DFT results

r²SCAN shifted to the HSE06 gap gives Ag₃AuSeS (I2₁3) a direct absorption coefficient at 589 nm of 19 per μm and an ideal PCE at 0.5 μm absorber thickness (direct transitions only) of 27.4 %.

r²SCAN gives Ag3TaF8 (C2/c) an electron effective mass m* of 0.60 m_e.